Within r²SCAN+rVV10, an indium substitutional on molybdenum (site 1 of 2) in hexagonal TaMo$_{3}$Se$_{6}$Te$_{2}$ (P$\bar{6}$m2) (1 of 12 replaced) (remark: doubtful: the cells may differ in a second way, such as a distortion that only some of them made, so their differences needn't come from the stated change) is found to have an average DOS within approximately ±0.4 eV of the Fermi level of 0.406 states/eV per atom.
monoclinic RhRu$_{6}$ (C2/m) was studied in HSE06, where its average DOS within approximately ±0.4 eV of the Fermi level equals 0.828 states/eV per atom.
An oxygen substitutional on carbon (site 1 of 2) in rhombohedral GeSi$_{11}$C$_{2}$ (R3m) (1 of 6 replaced) was studied in r2SCAN, where its average DOS within approximately ±0.4 eV of the Fermi level equals 0.151 states/eV per atom.
A neutral scandium antisite on the magnesium site (site 1 of 3) in tetragonal CaMg$_{5}$Sc$_{4}$ (P4/mmm) (40-atom simulation cell) was studied in r2SCAN, where its average DOS within approximately ±0.4 eV of the Fermi level equals 1.029 states/eV per atom.
The neutral oxygen interstitial in tetragonal LaFe$_{4}$Al$_{8}$ (I4/mmm) (26-atom simulation cell) was studied in HISS, where its average DOS within approximately ±0.4 eV of the Fermi level equals 0.234 states/eV per atom, its electron spin polarization in an energy window around E$_{F}$ equals -14.28 %, its net spin magnetisation per cell equals 19.89 Bohr magnetons and its largest local spin magnetic moment μ$_{spin}$ equals 2.825 Bohr magnetons.
Within MS1, a neutral zinc antisite on the aluminum site in rhombohedral BaPdZnAl (R3m) (32-atom simulation cell) is found to have an average DOS within approximately ±0.4 eV of the Fermi level of 0.654 states/eV per atom.
AuNbS3 (Cmcm) was studied in HSE06, where its average DOS within approximately ±0.4 eV of the Fermi level equals 0.022 states/eV per atom.
Within HSE03, a lanthanum substitutional on yttrium in hexagonal Y$_{3}$Sc$_{2}$Sb$_{3}$ (P6$_{3}$/mcm) (doped with 8.33% lanthanum) is found to have an average DOS within approximately ±0.4 eV of the Fermi level of 0.680 states/eV per atom.
A sulfur substitutional on selenium (6-fold site) in rhombohedral As$_{8}$Se$_{3}$ (R$\bar{3}$m) (1 of 12 replaced) was studied in r2SCAN, where its average DOS within approximately ±0.4 eV of the Fermi level equals 0.102 states/eV per atom.
Within HSE06, Li substituting for Cu in SrCuGe (P-6m2) (1 in 8) is found to have an average DOS within approximately ±0.4 eV of the Fermi level of 0.461 states/eV per atom.
Within HSE06, a tin substitutional on bismuth (site 1 of 2) in monoclinic Sc$_{4}$AsSbBi$_{2}$ (P2/m) (1 of 8 replaced) is found to have an average DOS within approximately ±0.4 eV of the Fermi level of 0.181 states/eV per atom.
CrTiHfN3 (P3m1) was studied in PBEsol (remark: not the ground state), where its average DOS within approximately ±0.4 eV of the Fermi level equals 0.387 states/eV per atom, its electron spin polarization in an energy window around E$_{F}$ equals -3.84 % and its largest local spin magnetic moment μ$_{spin}$ equals 1.792 Bohr magnetons.
A neutral silver-site vacancy (site 3 of 3) in tetragonal Ag$_{5}$Al (P4/mmm) (24-atom simulation cell) was studied in r²SCAN+D3(BJ), where its average DOS within approximately ±0.4 eV of the Fermi level equals 0.285 states/eV per atom.
Within PBEsol, an indium substitutional on gallium (site 4 of 6) in monoclinic Ga$_{3}$AlN$_{3}$As (Pm) (1 of 12 replaced) is found to have an average DOS within approximately ±0.4 eV of the Fermi level of 0.057 states/eV per atom.
A germanium substitutional on tin in tetragonal CaYSn$_{2}$ (P4/mmm) (1 of 16 replaced) was studied in HSE06, where its average DOS within approximately ±0.4 eV of the Fermi level equals 0.483 states/eV per atom.
Within r2SCAN, perovskite GdVO$_{3}$ (remark: not the ground state) is found to have an average DOS within approximately ±0.4 eV of the Fermi level of 0.379 states/eV per atom, an electron spin polarization in an energy window around E$_{F}$ of 99.92 % and a largest local spin magnetic moment μ$_{spin}$ of 6.776 Bohr magnetons.